When NaLiMn2Cl6 (space group No. 146) is calculated with WC, the maximum site-projected spin moment is 4.360 μB.

We ran r2SCAN on half-Heusler TbPtSb and found that its maximum site-projected spin moment is 5.870 μB.

When the InNiF6 (10-10) surface (space group No. 148) (film thickness 5.8 Å) is calculated with HSE06, the maximum site-projected spin moment is 2.187 μB.

When the (11-20) surface of HCoOCl (space group P63mc) (8.2 Å film) is calculated with HSE06, the maximum site-projected spin moment is 2.688 μB.

We ran r2SCAN on the Rb2VCl3F (100) surface (space group No. 71) (film thickness 6.3 Å) (remark: not the ground state) and found that its maximum site-projected spin moment is 2.344 μB.

When CsRb2OsO4 (space group No. 119) is calculated with r2SCAN+D3(BJ), the maximum site-projected spin moment is 0.467 μB.

We ran r2SCAN on Ir(Ga) in hexagonal InGaO3 (1 out of 6) and found that its maximum site-projected spin moment is 1.072 μB.

We ran r2SCAN+SOC on a two-dimensional crystal of VSe2 (space group No. 187) (1L) and found that its maximum site-projected spin moment is 1.122 μB and its maximum magnitude of the site-projected orbital moment is 0.009 μB.

When RbMgMnCl6 (space group No. 5) is calculated with r2SCAN+rVV10, the maximum site-projected spin moment is 3.753 μB.

We ran HSE06 on H(O) in scheelite-type SrMoO4 (dopant: H, 12.5%) (remark: doubtful: differences from other cells or methods may come from unequal k-meshes, smearings or other settings) and found that its maximum site-projected spin moment is 0.467 μB.

We ran HSE06 on the FeIn2Se4 (101) surface (space group No. 121) (film thickness 5.1 Å) and found that its maximum site-projected spin moment is 3.525 μB.

When the Mn3Ga2Al (100) surface (space group No. 65) (film thickness 7.6 Å) is calculated with LDA, the maximum site-projected spin moment is 3.443 μB.